DFT results

Formula; Case; Method; Result
the intermediate in the aqueous oxidation of the Si-Si bond of Si(SiH3)F2-SiH3 (a cluster model of silicon) by H2O2; "4 further explicit waters, etchant at 1 mol/L, multistep oxidation; at this point: adduct"; B3LYP-D4/C-PCM; "Si-Si bond distance (bond to the leaving group) 2.365 angstrom; Si-O bond length (entering group) 1.837 angstrom; angle between the newly bound group and the leaving group at the reaction center 87 °"
third intermediate in the aqueous cleavage of the Si-Si bond of SiHF-Si on an edge of a ten-atom cage cut from silicon and capped with H, as on a (100) face (a cluster model of silicon) by NH2O⁻; "3 further explicit waters, etchant at 1 mol/L, associative path; at this point: with the bond broken and a new group on the center"; B3LYP-D4/C-PCM; Si-Si bond distance (bond to the leaving group) 5.467 angstrom
Int2 of Si-Si bond breaking in SiF₃-SiH₂OH by OH⁻ in aqueous solution (cluster model of silicon); "3 further explicit waters, etchant at 1 mol/L, associative path; at this point: with the bond broken and a new group on the center"; B3LYP-D4/C-PCM; Si-Si bond distance (bond to the leaving group) 4.931 angstrom
the second transition state in the aqueous oxidation of the Si-Si bond of SiH(SiH3)(OH)-SiH3 (a cluster model of silicon) by peracetic acid with HF; "3 further explicit waters, etchant at 1 mol/L, its parts already together, multistep oxidation; at this point: Si-O forms, Si-Si breaks, O-O breaks and H transfer"; B3LYP-D4/C-PCM; "Si-Si bond distance (bond to the leaving group) 2.410 angstrom; imag. freq. (abs. value) 274 cm-1"
the third transition state in the aqueous cleavage of the Si-Si bond of Si(OH)F-Si on an edge of a ten-atom cage cut from silicon and capped with H, as on a (100) face (a cluster model of silicon) by water (helped by NH3); "3 further explicit waters, etchant at 1 mol/L, associative path; at this point: H transfer"; B3LYP-D4/C-PCM; "Si-Si bond distance (bond to the leaving group) 4.176 angstrom; imag. freq. (abs. value) 946 cm-1"
earliest intermediate in the solution-phase (aqueous) Si-Si bond cleavage of SiH₂(SiH₃)-SiH₃ (silicon cluster model) by F⁻; "4 further explicit waters, etchant at 1 mol/L, associative path; at this point: adduct"; B3LYP-D4/C-PCM; "Si-Si bond distance (bond to the leaving group) 2.344 angstrom; Si-F bond length (entering group) 1.900 angstrom; angle between the newly bound group and the leaving group at the reaction center 92 °"
second intermediate in the aqueous cleavage of the Si-Si bond of SiHF2-SiH3 (a cluster model of silicon) by F⁻ with NH4⁺; "3 further explicit waters, etchant at 1 mol/L, its parts already together, associative path; at this point: with the bond broken and a new group on the center"; B3LYP-D4/C-PCM; "Si-Si bond distance (bond to the leaving group) 6.003 angstrom; Si-O bond length (entering group) 1.725 angstrom; angle between the newly bound group and the leaving group at the reaction center 14 °"
fourth transition state in the aqueous cleavage of the Si-Si bond of SiF3-SiF3 (a cluster model of silicon) by F⁻; "3 further explicit waters, etchant at 1 mol/L, associative path; at this point: H transfer"; B3LYP-D4/C-PCM; "Si-Si bond distance (bond to the leaving group) 6.044 angstrom; imag. freq. (abs. value) 451 cm-1"
second intermediate in the aqueous cleavage of the Si-Si bond of SiH2(OH)-SiH3 (a cluster model of silicon) by OH⁻ with N(CH3)4⁺; "3 further explicit waters, etchant at 1 mol/L, its parts already together, associative path; at this point: with the bond broken and a new group on the center"; B3LYP-D4/C-PCM; Si-Si bond distance (bond to the leaving group) 4.226 angstrom
the third transition state in the aqueous cleavage of the Si-Si bond of Si(OH)3-SiH(SiH3)2 (a cluster model of silicon) by HF2⁻; "3 further explicit waters, etchant at 1 mol/L, associative path; at this point: H transfer"; B3LYP-D4/C-PCM; "Si-Si bond distance (bond to the leaving group) 4.554 angstrom; imag. freq. (abs. value) 676 cm-1"
first transition state in the aqueous oxidation of the Si-Si bond of SiF-Si at a corner of a ten-atom cage cut from silicon and capped with H, as on a (111) face (a cluster model of silicon) by H2O2 with HF; "3 further explicit waters, etchant at 1 mol/L, its parts already together, multistep oxidation; at this point: Si-O forms and H transfer"; B3LYP-D4/C-PCM; "Si-Si bond distance (bond to the leaving group) 2.355 angstrom; imag. freq. (abs. value) 189 cm-1; length of the partially formed Si-O bond 2.069 angstrom; angle between the forming bond and the leaving-group bond 88 °"
the intermediate in the aqueous oxidation of the Si-Si bond of Si(SiH3)(OH)2-SiH3 (a cluster model of silicon) by H2O2; "1 further explicit water, etchant at 1 mol/L, multistep oxidation; at this point: adduct"; B3LYP-D4/C-PCM; Si-Si bond distance (bond to the leaving group) 2.415 angstrom
the third transition state in the aqueous cleavage of the Si-Si bond of SiH(OH)2-SiH3 (a cluster model of silicon) by F⁻ with NH4⁺; "3 further explicit waters, etchant at 1 mol/L, its parts already together, associative path; at this point: H transfer"; B3LYP-D4/C-PCM; "Si-Si bond distance (bond to the leaving group) 4.152 angstrom; imag. freq. (abs. value) 664 cm-1"
first intermediate in the aqueous cleavage of the Si-Si bond of Si(OH)3-Si(GeH3)3 (a cluster model of SiGe) by HF; "3 further explicit waters, etchant at 1 mol/L, associative path; at this point: adduct"; B3LYP-D4/C-PCM; "Si-Si bond distance (bond to the leaving group) 2.356 angstrom; Si-F bond length (entering group) 1.766 angstrom; angle between the newly bound group and the leaving group at the reaction center 88 °"
first transition state in the aqueous oxidation of the Si-Si bond of Si(SiH3)2F-SiH3 (a cluster model of silicon) by H2O2 with NH3; "3 further explicit waters, etchant at 1 mol/L, its parts already together, multistep oxidation; at this point: Si-O forms and H transfer"; B3LYP-D4/C-PCM; "Si-Si bond distance (bond to the leaving group) 2.352 angstrom; imag. freq. (abs. value) 329 cm-1; length of the partially formed Si-O bond 2.427 angstrom; angle between the forming bond and the leaving-group bond 81 °"
second transition state in the aqueous oxidation of the Si-Si bond of SiF-Si at a corner of a ten-atom cage cut from silicon and capped with H, as on a (111) face (a cluster model of silicon) by H2O2 with HCl; "3 further explicit waters, etchant at 1 mol/L, its parts already together, multistep oxidation; at this point: Si-O forms, Si-Si breaks, O-O breaks and H transfer"; B3LYP-D4/C-PCM; "Si-Si bond distance (bond to the leaving group) 2.518 angstrom; imag. freq. (abs. value) 303 cm-1"